When tetragonal MnTa7Ti4 (P4_2/mmc) is calculated with r2SCAN+DMFT at 600 K with a fixed double counting, the magnetic-ion PDOS normalized to the total DOS at the poorer DMFT gap edge (0 when the gap is absent or determined by a wide band) is 0.00 %. When rhombohedral Fe5Nb2Zr (R3m) (double counting: fixed, bands: pbesol, kelvin: 300) is calculated with PBEsol+DMFT at 300 K with a fixed double counting, the magnetic-ion PDOS normalized to the total DOS at the poorer DMFT gap edge (0 when the gap is absent or determined by a wide band) is 0.00 %.